We ran r2SCAN with HSE06's shift on melt-quenched amorphous Hf0.95Si0.05OxNy (N/(N+O) = 0.5) (remark: a learned potential made the glass) and found that its computed Tauc gap is 3.26 eV and its refractive index at 633 nm is 2.474.

When melt-quenched amorphous Ti0.71Al0.2Nb0.09O1.945 is calculated with r2SCAN with HSE06's shift (remark: a learned potential made the glass), the computed Tauc gap is 4.12 eV and the refractive index at 633 nm is 2.282.